Calculated properties

Task: estimate the GGA-PBEsol result for a neutral missing Sr atom in SrPt2Cd4 (No. 136) (28-atom simulation cell).
Answer: density of states within about 0.4 eV of the Fermi level 0.372 states/eV per atom

Task: estimate the TM result for Pb substituting for Sr (10-fold site) in monostrontium ruthenate (No. 20) (1 out of 8).
Answer: density of states within about 0.4 eV of the Fermi level 0.592 states/eV per atom

Q: What does r²SCAN+SOC give for YAuGe (No. 36) (remark: doubtful: the average over energy may be far from the value at the Fermi level itself, and can even change the other way)?
A: The density of states within about 0.4 eV of the Fermi level is 0.409 states/eV per atom.

Task: estimate the r²SCAN+SOC result for a neutral missing N atom (next to 6 Hf) in Hf3Ti2C2N3 (No. 166) (40-atom simulation cell).
Answer: density of states within about 0.4 eV of the Fermi level 0.294 states/eV per atom